Calculations on an O atom (bonded to 2 Ga and 1 Zn; 3.87 Å from the defect) at interstitial H (charge -1; as H on metal; nearest metals Zn at 1.7 Å, Zn at 1.7 Å, Ga at 2.8 Å, Zn at 3.4 Å and Ga at 3.5 Å) in amorphous InGaZnO4 (a-InGaZnO4) with LAK on r²SCAN geometries (remark: such values missed their lab check; a learned potential made the glass; usually not the lowest form at this charge; includes a lasting rearrangement of the glass) yield a quadrupole coupling C_Q of ¹⁷O of 4.91 MHz.